First-principles data

Within DFT-r2SCAN, CaMg6In6 in Immm is found to have an interband ε2 (0.5 eV) of 148, an interband ε2 (0.75 eV) of 91, an interband ε2 (1 eV) of 53, an interband ε2 (1.25 eV) of 41, an interband ε2 (1.5 eV) of 39 and an interband ε2 (2 eV) of 28. Within DFT-r2SCAN, intermetallic CrMn in Pm$\bar{3}$m, no. 221 is found to have an interband ε2 (0.5 eV) of 18, an interband ε2 (0.75 eV) of 3.1, an interband ε2 (1 eV) of 4.9, an interband ε2 (1.25 eV) of 7.9, an interband ε2 (1.5 eV) of 13 and an interband ε2 (2 eV) of 9.8. the tantalum phosphide Ta$_{3}$P in P4$_{2}$/n, no. 86 was studied in DFT-r2SCAN, where its interband ε2 (0.5 eV) equals 85, its interband ε2 (0.75 eV) equals 59, its interband ε2 (1 eV) equals 45, its interband ε2 (1.25 eV) equals 35, its interband ε2 (1.5 eV) equals 30 and its interband ε2 (2 eV) equals 25. Within DFT-r2SCAN, Y2Ni2Cu in C2/c is found to have an interband ε2 (3 eV) of 13 and an interband ε2 (5 eV) of 5.6. the lanthanum cobalt bromide La$_{2}$Co$_{2}$Br in P$\bar{6}$m2, no. 187 was studied in DFT-r2SCAN, where its interband ε2 (3 eV) equals 13 and its interband ε2 (5 eV) equals 4.7. Within DFT-r2SCAN, the magnesium iridium platinum germanide Mg$_{4}$IrPtGe$_{2}$ in P$\bar{6}$m2, no. 187 is found to have an interband ε2 (3 eV) of 11 and an interband ε2 (5 eV) of 8.6. the magnesium gold germanide Mg$_{5}$Au$_{2}$Ge in Pbam, no. 55 was studied in DFT-r2SCAN, where its interband ε2 (0.5 eV) equals 75, its interband ε2 (0.75 eV) equals 73, its interband ε2 (1 eV) equals 49, its interband ε2 (1.25 eV) equals 36, its interband ε2 (1.5 eV) equals 30 and its interband ε2 (2 eV) equals 20. Cu3Se4 in C2/m was studied in DFT-r2SCAN, where its interband ε2 (3 eV) equals 6.4 and its interband ε2 (5 eV) equals 5.9. Within DFT-r2SCAN, intermetallic La$_{2}$Rh$_{3}$PtSn$_{4}$ in P$\bar{4}$m2, no. 115 is found to have an interband ε2 (0.5 eV) of 79, an interband ε2 (0.75 eV) of 44, an interband ε2 (1 eV) of 27, an interband ε2 (1.25 eV) of 18, an interband ε2 (1.5 eV) of 11 and an interband ε2 (2 eV) of 12. YRu2IrC in P4/mmm was studied in DFT-r2SCAN, where its interband ε2 (0.5 eV) equals 20, its interband ε2 (0.75 eV) equals 29, its interband ε2 (1 eV) equals 19, its interband ε2 (1.25 eV) equals 13, its interband ε2 (1.5 eV) equals 15 and its interband ε2 (2 eV) equals 19. La2Ag6Zn in P-3m1 was studied in DFT-r2SCAN, where its interband ε2 (0.5 eV) equals 71, its interband ε2 (0.75 eV) equals 48, its interband ε2 (1 eV) equals 38, its interband ε2 (1.25 eV) equals 30, its interband ε2 (1.5 eV) equals 25 and its interband ε2 (2 eV) equals 11. Within DFT-r2SCAN, the tungsten aluminum germanide WAl$_{6}$Ge in Pm$\bar{3}$, no. 200 is found to have an interband ε2 (0.5 eV) of 12, an interband ε2 (0.75 eV) of 16, an interband ε2 (1 eV) of 17, an interband ε2 (1.25 eV) of 33, an interband ε2 (1.5 eV) of 45 and an interband ε2 (2 eV) of 29. Within DFT-r2SCAN, V$_{8}$CN$_{2}$ in C2/m, no. 12 is found to have an interband ε2 (0.5 eV) of 88, an interband ε2 (0.75 eV) of 62, an interband ε2 (1 eV) of 45, an interband ε2 (1.25 eV) of 37, an interband ε2 (1.5 eV) of 27 and an interband ε2 (2 eV) of 26. intermetallic Ta$_{4}$W$_{5}$ in P$\bar{3}$m1, no. 164 was studied in DFT-r2SCAN, where its interband ε2 (3 eV) equals 18 and its interband ε2 (5 eV) equals 18. Within DFT-r2SCAN, intermetallic Ti$_{3}$Co$_{2}$Pt in P4/mmm, no. 123 is found to have an interband ε2 (3 eV) of 23 and an interband ε2 (5 eV) of 11. Within DFT-r2SCAN, intermetallic Mg$_{8}$Pt$_{2}$Ag in Imm2, no. 44 is found to have an interband ε2 (0.5 eV) of 106, an interband ε2 (0.75 eV) of 50, an interband ε2 (1 eV) of 40, an interband ε2 (1.25 eV) of 22, an interband ε2 (1.5 eV) of 14 and an interband ε2 (2 eV) of 16.